rhombohedral V2Mo2Al3 (R-3m), neutral molybdenum vacancy, 28-atom cell / DFT-r2SCAN / maximum atomic displacement in the host lattice 0.097 angstrom
zinc tungstate (ZnWO4), slab model of the (001) surface, about 8 Å thick ({101} on the underlying tetragonal axes), with S for the outermost O / DFT-HSE06 / EA 5.33 eV
Mo2PtC (P-3m1), N substituting for C, 1 in 9 / DFT-PBEsol / substitution energy E_sub -0.52 eV
monoclinic SrPt4P6 (C2/c), lanthanum atom occupying a strontium lattice site, 1 in 4 / DFT-HSE06 / substitution energy E_sub -0.31 eV
trigonal Ir2Pt(0001) slab (P-3m1), 20.0 Å film / DFT-r2SCAN / DOS within ~0.2 eV of EF 1.247 states/eV per atom
rhombohedral holmium oxyfluoride(0001) slab, 6.3 Å film / HSEsol / theoretical energy gap 5.80 eV
tetragonal V4MoIr5(110) slab (P4/mmm), 7.7 Å film / DFT-PBEsol / surface energy per unit area 3.44 J/m^2
monoclinic Ca5LaN4 (C2/m) / DFT-r2SCAN / ΔHf -0.98 eV per atom
triclinic CuAg3Cd2Ge2S2Te6 (P1) / DFT-r2SCAN / ΔHf -0.26 eV per atom
CuAu-ordered copper indium sulfide, antimony atom occupying an indium lattice site, 25% Sb / B1WC / theoretical largest eigenvalue gap in the neighborhood of the Fermi level 0.622 eV / theoretical E_gap (HOMO-LUMO) 0.622 eV; vs observed: undoped CuInS2 (I-42d): band gap = 1.53 eV (bulk)
triclinic CdHg5SeTe5 (P1), chlorine atom occupying a tellurium lattice site (site 1 of 5), 1 in 10 / DFT-PBEsol / substitution energy E_sub -0.33 eV
cubic strontium scandate (SrSc2O4) (Fd-3m), cadmium atom occupying a scandium lattice site, 1 in 8 / DFT-HSE06 / substitution energy E_sub 8.78 eV
cubic MgZrPdZn (F-43m) / HISS / DOS within ~0.2 eV of EF 0.390 states/eV per atom / mean Fermi velocity ⟨vF⟩ 5.302 10⁵ m/s
trigonal WTiSi2C4 (P3m1) / HSE12s / DOS within ~0.2 eV of EF 0.244 states/eV per atom
hexagonal ScInAl(11-20) slab (P-6m2), 7.0 Å film / DFT-r2SCAN / average nearest-neighbor distance ⟨dNN⟩ 2.867 angstrom / vertical distance between the film's topmost and bottommost nuclei 5.062 angstrom / shortest interatomic contact 2.742 angstrom
trigonal TiNb2Ru3(11-20) slab (P-3m1), 8.8 Å film / r2SCAN+D3(BJ) (remark: doubtful) / DOS within ~0.2 eV of EF 0.584 states/eV per atom